First-principles data

r2SCAN run on tetragonal vanadium monoxide (space group #129), +1.5% shear deformation between [100] and [001] finished: density of states N(E) averaged over approximately E_F ± 0.2 eV = 0.624 states/eV per atom, Fermi-surface average of v_F = 3.854 10⁵ m/s, strain energy per atom = -1.050 meV/atom, shear stress τ = -1.966 GPa
HSE06 run on hexagonal Ti₃Te (space group #194) (remark: doubtful: it includes the strain energy of another functional's geometry) finished: ΔE_f = -0.3 eV per atom